a fit to the RPA's screening (on r2SCAN's bands) gives Ca₂PbS₃ (space group Cmcm) an inverse range of the screening of 1.23 Å⁻¹.
a fit to the RPA's screening (on r2SCAN's bands) gives GeSi₅ (space group I4̄m2) an inverse range of the screening of 1.22 Å⁻¹.
a fit to the RPA's screening (on r2SCAN's bands) gives AlRhO₃ (space group R3̄) an inverse range of the screening of 1.48 Å⁻¹.
a fit to the RPA's screening (on r2SCAN's bands) gives K₃V₅O₁₄ (space group P31m) an inverse range of the screening of 1.28 Å⁻¹.
a fit to the RPA's screening (on r2SCAN's bands) gives Cs₄Te₃SeS₂ (space group P1) an inverse range of the screening of 1.13 Å⁻¹.
a fit to the RPA's screening (on r2SCAN's bands) gives Cs4Te3S3 (space group P21/m) an inverse range of the screening of 1.15 Å⁻¹.
a fit to the RPA's screening (on r2SCAN's bands) predicts that macedonite (PbTiO₃) has an inverse range of the screening of 1.38 Å⁻¹.
a fit to the RPA's screening (on r2SCAN's bands) gives YBiGaAlO6 (space group P21) an inverse range of the screening of 1.44 Å⁻¹.